the study of a defect in HSE06 (with r2SCAN+rVV10's lattice and size correction) gives substitutional N on the S site in GeS [P2_13] a HSE06 defect acceptor level above the VBM of 0.31 eV and a HSE06 ionization energy of the deepest defect level, measured from the nearer band edge of 0.31 eV.
r2SCAN+U predicts that NbTi14GaO32 [I-4m2] (no spin) has a crystal density of 4.03 g cm⁻³.
r2SCAN+rVV10 predicts that Bi17GdSb6TeSe35 [Pm] (remark: the magnetic order is undecided) has a magnetic moment of 0.1 Bohr magnetons per atom.
r2SCAN meta-GGA predicts that IrOs [P4/mmm] has a B_0 of 404 GPa.
r2SCAN meta-GGA gives GeSiO4 [I-4] an atomic volume of 15 Å3/atom.
r2SCAN meta-GGA gives CaTh4(AsO4)6 [P1] an E_f of -2.5 eV/atom.
HSE06 hybrid DFT gives Ba12Sr4Ca7Mo8O48B [P1] (remark: the magnetic order is undecided) a maximum local magnetic moment of 0.46 μ_B and a μ_0M of 0.01 T.
r2SCAN+rVV10 gives IrGd2Te [P2_1/m] an atomic volume of 26 Å3/atom.
r2SCAN+rVV10 gives Ca3GeSe2S2 [P31] a crystal density of 3.56 g cm⁻³, an energy above the convex hull of competing phases of 39 meV atom⁻¹ and an atomization energy per atom of 4.63 eV/atom.
r2SCAN meta-GGA predicts that α-AlNaO2 [R-3m] has a magnetic moment of 0.0 Bohr magnetons per atom.
r2SCAN meta-GGA predicts that CoVTi47Ge47 [Pm] (remark: the magnetic order is undecided) has a maximum local magnetic moment of 1.21 μ_B, a μ_0M of 0.01 T and a Fermi-level spin polarization magnitude of 9 %.
r2SCAN meta-GGA gives V7AuAg8F48 [C2/m] an atomic volume of 15 Å3/atom.
r2SCAN+rVV10 predicts that BiLuS3 [P2_13] has an atomic volume of 26 Å3/atom.
HSE06 hybrid DFT gives Th2O2TeS [P4/nmm] a calculated E_g of 0.9 eV.
an estimate of Ce³⁺'s light (r2SCAN+U ΔSCF and a learned potential's force constants, scaled to measurement) predicts that SrBa2H4Cl2 [I4/mmm] has a predicted energy of the 5d–4f luminescence of Ce³⁺ of 1.70 eV.
r2SCAN meta-GGA predicts that ZnCa4O5 [I4/m] has a shear modulus of 73 GPa and an E of 183 GPa.
r2SCAN meta-GGA gives Ca2MgIr2 [Immm] a B_0 of 81 GPa.
r2SCAN meta-GGA predicts that La8Na7NS14 [Cm] has an atomic volume of 25 Å3/atom.
r2SCAN meta-GGA gives W3Si4 (103) [I4/mmm] an electron work function of 5.0 eV.
r2SCAN meta-GGA gives Mo2Zr2C3 (31-1) [C2/m] an electron work function of 3.7 eV.
r2SCAN meta-GGA predicts that Au5Cu3Pt6PdRu6 [Cm] has a shear modulus of 64 GPa and an E of 174 GPa.
r2SCAN meta-GGA gives ThScCsBTe2 [P3m1] (remark: the magnetic order is undecided) a maximum local magnetic moment of 0.39 μ_B, a μ_0M of 0.00 T and a lowest energy among non-FM spin configurations, referenced to FM of -1 meV per magnetic atom.
HSE06 hybrid DFT predicts that AlGaSc2O6 [P2_1/c] has a calculated min. direct gap of 6.71 eV.
r2SCAN+U gives garnet Sc2Fe3Y3O12 (100) (remark: may be polar) a surface energy γ of 1.5 J/m².
r2SCAN+rVV10 gives the (111) surface of Bi3SbTe2 [C2/c] (remark: perhaps lowered by a distortion) a surface energy γ of 0.4 J/m².
G0W0@r2SCAN (with r2SCAN's spin-orbit coupling added) gives Li2N2H6Te [C2/m] a calculated spin-orbit-corrected G0W0 minimum direct gap of 4.11 eV and a calculated E_g,dir − E_g (G0W0+SOC) of 0.00 eV.
r2SCAN+rVV10 predicts that NiThBN [P4/nmm] has a crystal density of 10.47 g cm⁻³, an energy above the convex hull of competing phases of -6 meV atom⁻¹, an atomization energy per atom of 6.73 eV/atom and a total density of states (TDOS) at E_F of 0.47 per eV per atom.
r2SCAN+rVV10 gives Ba7SiO13B3Br [P6_3mc] an E_f of -3.1 eV/atom.
DFT (PBEsol) gives NiCa2Si3 [Fddd] an atomic volume of 19 Å3/atom.
r2SCAN+rVV10 gives Cd4Te2SeS [I-42m] an E_f of -0.6 eV/atom.
RPBE gives Pd5TaTe2 (001) [I4/mmm] a RPBE adsorption energy of H of 1.04 eV.
r2SCAN meta-GGA gives BaZn3N3H6F5 [P1] a self-trapped hole (STH) binding energy of 1.71 eV and a hole polaron level above the VBM of 3.43 eV.